Simulation summary

Compound  Case  Theory  Remark  Result
Ge (Fd-3m) substitutionally doped with 1.4×10²¹ cm⁻³ Te (3.12 at.%)  periodically doped with neutral impurities, r2SCAN cell parameters from before doping, excluding SOC, CB edge read at the L point  HSE06 on r²SCAN geometries  not checked against measurements  doping-induced shift of the lowest level of the split conduction band edge -0.539 eV; spectral weight carried by the lowest level arising from the conduction-band-edge splitting 23 %; energy of the second-lowest split conduction-band-edge level in the doped crystal relative to the undoped edge -0.085 eV; unfolding weight of the second CBM sublevel in order of increasing energy 74 %
tin-doped P6₃mc ZnO with 1.39% substitution on the zinc sublattice (5.9×10²⁰ dopant atoms/cm³)  regularly spaced neutral dopants, constrained to the pristine r2SCAN cell, no SO coupling  LAK on r²SCAN geometries  not checked against measurements; its carriers are neither clearly free nor bound; the conduction band edge is ill-defined  doping-induced shift of the lowest level of the split conduction band edge -0.256 eV; spectral weight carried by the lowest level arising from the conduction-band-edge splitting 84 %; energy of the second-lowest split conduction-band-edge level in the doped crystal relative to the undoped edge 0.901 eV; unfolding weight of the second CBM sublevel in order of increasing energy 15 %
4H-SiC (P63mc) with Te on 0.781% of the Si sites (3.8×10²⁰ cm⁻³)  periodic array of neutral dopants, site beside 4 C (hexagonal), at the undoped r2SCAN lattice, site symmetry 3m, no spin-orbit coupling  TASK on r²SCAN geometries  not checked against measurements; another form is close in energy, and other methods may prefer it  doping-induced shift of the lowest level of the split conduction band edge -0.020 eV; spectral weight carried by the lowest level arising from the conduction-band-edge splitting 66 %; energy of the second-lowest split conduction-band-edge level in the doped crystal relative to the undoped edge 0.054 eV; unfolding weight of the second CBM sublevel in order of increasing energy 26 %
β-phase Ga$_2$O$_3$ (C2/m) at a doping level of 1.6×10²¹ cm⁻³ (Ta substituting for 4.17% of the Ga atoms)  charge-neutral periodic doping, site bonded to 6 oxygen atoms, cell fixed to the undoped r2SCAN lattice, no spin-orbit interaction  LAK on r²SCAN geometries  not checked against measurements  doping-induced conduction band edge shift ΔE$_c$ for the lowest split level (majority spin) -0.093 eV; spectral weight of the lowest majority-spin level of the split conduction band minimum 56 %; shift ΔE of the second-lowest CBM-derived majority-spin level upon doping 0.178 eV; spectral weight of the second-lowest level into which the conduction band edge splits (majority spin) 42 %
GaAs (F-43m) with C on 3.7% of the Ga sites (8.1×10²⁰ cm⁻³)  periodic array of neutral dopants, at the undoped r2SCAN lattice, no spin-orbit coupling  HSE06 on r²SCAN geometries  not checked against measurements; its carriers are neither clearly free nor bound; the conduction band edge is ill-defined  doping-induced shift of the lowest level of the split conduction band edge -1.191 eV; spectral weight carried by the lowest level arising from the conduction-band-edge splitting 24 %; energy of the second-lowest split conduction-band-edge level in the doped crystal relative to the undoped edge 0.168 eV; unfolding weight of the second CBM sublevel in order of increasing energy 71 %
O-doped GaAs (F-43m, 6.25% of As sites substituted, 1.4×10²¹ cm⁻³)  regularly spaced neutral dopants, constrained to the pristine r2SCAN cell, no SO coupling  r2SCAN  not checked against measurements; its carriers are neither clearly free nor bound; the conduction band edge is ill-defined  doping-induced shift of the lowest level of the split conduction band edge -1.158 eV; spectral weight carried by the lowest level arising from the conduction-band-edge splitting 57 %; energy of the second-lowest split conduction-band-edge level in the doped crystal relative to the undoped edge 0.862 eV; unfolding weight of the second CBM sublevel in order of increasing energy 27 %; change in energy on doping of the third-lowest component of the split conduction band edge 1.352 eV; spectral weight of the third-lowest level into which the conduction band edge splits 11 %
4H-SiC (P63mc) with P on 2.08% of the C sites (1.0×10²¹ cm⁻³)  periodic array of neutral dopants, site beside 4 Si (hexagonal), at the undoped r2SCAN lattice, site symmetry 3m, no spin-orbit coupling  LAK on r²SCAN geometries  not checked against measurements; another form is close in energy, and other methods may prefer it  doping-induced shift of the lowest level of the split conduction band edge -0.332 eV; spectral weight carried by the lowest level arising from the conduction-band-edge splitting 27 %; energy of the second-lowest split conduction-band-edge level in the doped crystal relative to the undoped edge -0.046 eV; unfolding weight of the second CBM sublevel in order of increasing energy 72 %
P-4m2 Si$_3$Ge doped with 1.5×10²¹ cm⁻³ N (12.5% of the Ge sites)  ordered alloy, periodic array of neutral dopants, at the undoped r2SCAN lattice, site symmetry m, no spin-orbit coupling  r2SCAN  not checked against measurements; another form is close in energy, and other methods may prefer it; the conduction band edge is ill-defined  doping-induced conduction band edge shift ΔE$_c$ for the lowest split level (majority spin) -1.119 eV; spectral weight of the lowest majority-spin level of the split conduction band minimum 19 %; shift ΔE of the second-lowest CBM-derived majority-spin level upon doping -0.498 eV; spectral weight of the second-lowest level into which the conduction band edge splits (majority spin) 9 %; shift on doping of the third-lowest level into which the conduction band edge splits (majority spin) 0.123 eV; spectral weight of the third-lowest level into which the conduction band edge splits (majority spin) 46 %
3.0×10²¹ cm⁻³ As-doped SiC (polytype 4H, P63mc, Si-site dopant fraction 6.25%)  ordered array of neutral impurities on quasi-cubic (k) sites, 4 nearest-neighbor C, pure host's r2SCAN lattice, local symmetry 3m, spin-orbit coupling neglected  HSE06 on r²SCAN geometries  not checked against measurements; another form is close in energy, and other methods may prefer it  doping-induced shift of the lowest level of the split conduction band edge -0.219 eV; spectral weight carried by the lowest level arising from the conduction-band-edge splitting 80 %; energy of the second-lowest split conduction-band-edge level in the doped crystal relative to the undoped edge 0.007 eV; unfolding weight of the second CBM sublevel in order of increasing energy 15 %
P42/mnm phase of SnO$_2$ containing 1.7×10²¹ niobium atoms per cm³ in place of 6.25% of its tin atoms  regularly spaced neutral dopants, constrained to the pristine r2SCAN cell, no SO coupling  TASK on r²SCAN geometries  not checked against measurements; dopant states pin the Fermi level, so the carrier count is an estimate  doping-induced conduction band edge shift ΔE$_c$ for the lowest split level (majority spin) 0.191 eV; spectral weight of the lowest majority-spin level of the split conduction band minimum 80 %; shift ΔE of the second-lowest CBM-derived majority-spin level upon doping 0.400 eV; spectral weight of the second-lowest level into which the conduction band edge splits (majority spin) 12 %
InAs (space group F-43m) doped with 5.6×10²⁰ cm⁻³ O occupying 3.12% of the As sublattice  ordered doping with neutral centers, lattice parameters constrained to undoped r2SCAN+rVV10 values, excluding spin-orbit coupling  TASK on r²SCAN geometries  not checked against measurements; its carriers are neither clearly free nor bound; the conduction band edge is ill-defined  doping-induced shift of the lowest level of the split conduction band edge -0.607 eV; spectral weight carried by the lowest level arising from the conduction-band-edge splitting 65 %; energy of the second-lowest split conduction-band-edge level in the doped crystal relative to the undoped edge 0.704 eV; unfolding weight of the second CBM sublevel in order of increasing energy 27 %
GaAs (space group F-43m) doped with 6.9×10²⁰ cm⁻³ C occupying 3.12% of the Ga sublattice  regularly spaced neutral dopants, constrained to the pristine r2SCAN cell, no SO coupling  HSE06 on r²SCAN geometries  not checked against measurements; its carriers are neither clearly free nor bound; the conduction band edge is ill-defined  doping-induced shift of the lowest level of the split conduction band edge -0.789 eV; spectral weight carried by the lowest level arising from the conduction-band-edge splitting 34 %; energy of the second-lowest split conduction-band-edge level in the doped crystal relative to the undoped edge 0.173 eV; unfolding weight of the second CBM sublevel in order of increasing energy 57 %
InP (space group F-43m) doped with 7.3×10²⁰ cm⁻³ Sn occupying 3.7% of the In sublattice  ordered doping with neutral centers, lattice parameters constrained to undoped r2SCAN+rVV10 values, excluding spin-orbit coupling  HSE06 on r²SCAN geometries  not checked against measurements  doping-induced shift of the lowest level of the split conduction band edge -0.229 eV; spectral weight carried by the lowest level arising from the conduction-band-edge splitting 81 %; energy of the second-lowest split conduction-band-edge level in the doped crystal relative to the undoped edge 0.387 eV; unfolding weight of the second CBM sublevel in order of increasing energy 18 %
Ge:Tl (Fd-3m, [Tl] = 6.8×10²⁰ cm⁻³, 1.56% of Ge sites)  periodically doped with neutral impurities, r2SCAN cell parameters from before doping, excluding SOC, CB edge read at the L point  HSE06 on r²SCAN geometries  not checked against measurements  doping-induced shift of the lowest level of the split conduction band edge 0.026 eV; spectral weight carried by the lowest level arising from the conduction-band-edge splitting 73 %; energy of the second-lowest split conduction-band-edge level in the doped crystal relative to the undoped edge 0.190 eV; unfolding weight of the second CBM sublevel in order of increasing energy 16 %
2H-stacked WS$_2$ (P63/mmc) in which chlorine substitutes for 1.56% of the sulfur atoms (impurity density 5.7×10²⁰ cm⁻³)  bulk layered structure, periodically repeated neutral impurities, r2SCAN+rVV10 lattice of the pure host, spin-orbit coupling not included  TASK on r²SCAN+rVV10 geometries  not checked against measurements; its carriers are neither clearly free nor bound; the conduction band edge is ill-defined  doping-induced conduction band edge shift ΔE$_c$ for the lowest split level (majority spin) -0.252 eV; spectral weight of the lowest majority-spin level of the split conduction band minimum 16 %; shift ΔE of the second-lowest CBM-derived majority-spin level upon doping -0.077 eV; spectral weight of the second-lowest level into which the conduction band edge splits (majority spin) 55 %; shift on doping of the third-lowest level into which the conduction band edge splits (majority spin) 0.026 eV; spectral weight of the third-lowest level into which the conduction band edge splits (majority spin) 13 %
InAs (space group F-43m) doped with 6.6×10²⁰ cm⁻³ O occupying 3.7% of the As sublattice  ordered doping with neutral centers, lattice parameters constrained to undoped r2SCAN+rVV10 values, excluding spin-orbit coupling  r2SCAN  not checked against measurements; its carriers are neither clearly free nor bound; the conduction band edge is ill-defined  doping-induced shift of the lowest level of the split conduction band edge -0.748 eV; spectral weight carried by the lowest level arising from the conduction-band-edge splitting 54 %; energy of the second-lowest split conduction-band-edge level in the doped crystal relative to the undoped edge 0.581 eV; unfolding weight of the second CBM sublevel in order of increasing energy 41 %